{"compound": "Cu diffusion along the fcc-Al (001) Σ5 twist grain boundary", "method": "DFT-PBEsol", "remark": "the same calculation in r2SCAN missed its lab check", "migration energy of the Cu interstitial or interstitialcy along [310] [eV]": 0.61}